DFT results

intermetallic Ba6RhPdIn [P312]; r²SCAN; formation energy per atom -0.33 eV per atom
titanium vanadium antimonide (Ti8VSb2) [Immm]; r²SCAN; formation energy per atom -0.25 eV per atom
intermetallic ZrPtAl [Pnma]; r²SCAN; formation energy per atom -1.13 eV per atom
intermetallic Y4Rh5In [P4/mmm]; r²SCAN; formation energy per atom -0.80 eV per atom
BaCa2Ag2 [Cmc21]; r²SCAN; formation energy per atom -0.20 eV per atom
francium lutetium fluoride (FrLu3F10) [P3m1]; r²SCAN; formation energy per atom -4.19 eV per atom
MgIn4SnSe8 [R3m]; r²SCAN+rVV10; formation energy per atom -0.70 eV per atom
potassium thallium tin bromide (K2Tl2SnBr6) [C2/m]; r²SCAN+rVV10; formation energy per atom -1.26 eV per atom